Computed values

[rev-vdW-DF2] tetragonal Au2Sr4N (I4/mmm), neutral vacancy on the strontium sublattice (V_{Sr}) (10-fold site), supercell of 35 atoms: density of states within about 0.4 eV of the Fermi energy = 0.500 states/eV per atom
[AM05] Pd5InSb (P4/mmm), Co substituting for Pd (12-fold site), 1 in 20: density of states within about 0.4 eV of the Fermi energy = 0.394 states/eV per atom, near-EF spin polarization = -37.06 %, net spin magnetization integrated over the cell = 1.002 μ_B, highest spin magnetic moment among all atomic sites = 1.415 μ_B
[r2SCAN+rVV10] monoclinic Cu3NiPt2 (C2/m): cell volume per atom = 12.6 Å3/atom
[PBEsol+DMFT] tetragonal Co4NbTi5 (P4/mmm), (110) slab, 6.3-Å-thick slab: largest persistent d-electron local moment in the paramagnet = 0.338 μ_B, largest instantaneous d-shell magnetic moment = 1.806 μ_B, ratio of the quasiparticle effective mass to the band mass = 1.352